Computed values

According to r2SCAN+rVV10, C₆H₁₆CoN₁₀O₈ (space group P-1, triclinic) ((001) in-plane biaxial strain of +1.2%) has a magnetic moment per atom of 0.1 Bohr magnetons per atom.
According to r2SCAN, HfZr3Ni2Ge2Si2 (space group Cm) has a volume of 16 A^3/atom.
At the r2SCAN level, D022 niobium trialuminide ((110) in-plane biaxial strain of +1%) shows a relative change in the (110) interplanar spacing of -0.246 %.
According to HSE06, orthorhombic iron disilicide ((100) in-plane biaxial strain of +1.5%) has a maximum distance from Si to its first-shell neighbors of 2.608 angstrom and a relative change in the (100) interplanar spacing of -0.703 %.